compound  symmetry  system  method  shortest Gd–O separation, defect charge +3 [angstrom]  magnitude of the Gd displacement from its lattice site for defect charge +3 [angstrom]  shortest Gd–O separation, defect charge +2 [angstrom]  magnitude of the Gd displacement from its lattice site for defect charge +2 [angstrom]  shortest Gd–O separation, defect charge +1 [angstrom]  magnitude of the Gd displacement from its lattice site for defect charge +1 [angstrom]
alpha-TeO2  P41212  Gd on Te's site  DFT-HSE06  2.25  0.93  2.28  0.93  2.25  0.63
HfSiO4  I41/amd  Gd on Si's site  DFT-r2SCAN  2.03  1.54  2.05  1.36  2.04  0.69